{"compound": "methylated amorphous SiO2 (a model of SiOCH), with 2.8 Si-CH3 and 1.4 OH per nm²", "system": "reaction Ru(PhEt)(Et-chd) → Ru(PhEt)* + Et-chd (Ru(PhEt)(Et-chd) = (1-ethyl-1,4-cyclohexadiene)(ethylbenzene)ruthenium) at a full inhibitor layer of bis(dimethylamino)dimethylsilane (bound by SiMe2(NMe2)2 + H* → SiC4H12N* + C2H7N; 0.7 per nm²), 1.45 nm² cell", "method": "ωB97M-V//r2SCAN+rVV10", "remark": "not checked against measurements; a spectator ligand has slipped on or left its metal; one patch of a glass that a learned potential made; the slab may have a lower form", "reaction energy (from the separated reactants to the separated products) [eV]": 3.05}
{"compound": "Ge(100)-(2×1):H with one H per dimer atom", "system": "reaction Ge-H* + SiH3Cl → Ge-SiH2Cl* + H2, 1.28 nm² supercell", "method": "ωB97M-V//r2SCAN+rVV10", "remark": "not checked against measurements", "reaction energy (from the separated reactants to the adsorbed products) [eV]": -0.42, "reaction energy (from the separated reactants to the separated products) [eV]": -0.33, "desorption energy of the gaseous product [eV]": 0.09}